Compound, Space group, Method, G_Hill [GPa], VRH Young's modulus [GPa], Poisson's ratio νH in the Hill approximation, Polycrystalline longitudinal elastic wave velocity vl [km s⁻¹], Polycrystalline transverse sound velocity [km s⁻¹], Elastic Debye temperature θD [K]
NbZrSc4Ba2O12, "Pm, no. 6", MACE-MPA-0 (machine-learned potential), 59.03, 155.9, 0.321, 6.486, 3.333, 472.9